## Sc8CoAu5Cu2 (I4/mmm)
r2SCAN results
remark: doubtful: it includes the strain energy of another functional's geometry
mixing enthalpy with respect to P4/mmm Sc4Au3Cu and P4/mmm Sc4Co3Cu: 5.472 meV per atom